We ran r2SCAN on CaScTaIr2 [I-4m2] and found that its average Bader charge of Ca is 1.42 e, its average Bader charge of Sc is 1.51 e, its average Bader charge of Ta is 1.07 e and its average Bader charge of Ir is -2.00 e.
When PtTe [R-3m] is calculated with r2SCAN+rVV10, the average Bader charge of Pt is -0.37 e and the average Bader charge of Te is 0.37 e.
We ran r2SCAN+rVV10 on C16H11Cl7CoN3 [P-1] and found that its average Bader charge of Co is 1.26 e, its average Bader charge of C is 0.22 e, its average Bader charge of N is -1.27 e, its average Bader charge of H is 0.13 e and its average Bader charge of Cl is -0.35 e.
When Mg2ZrZn4 [Immm] is calculated with r2SCAN, the average Bader charge of Mg is 1.49 e, the average Bader charge of Zr is 1.31 e and the average Bader charge of Zn is -1.07 e.